First-principles data

hybrid DFT (HSE06) predicts that the (11-23) surface of NdFe3(BO3)4 [R32] (ending in O over 2 O and B, from the bulk band edges) (remark: 4f levels left out) has a VBM depth below vacuum of 7.61 eV. DFT (r2SCAN) gives rhombohedral Fe3Ni2O24P6Sn [R3, No. 146] a saturation magnetisation μ_0M_s of 0.49 T and an electron spin polarisation at ε_F of 100 %.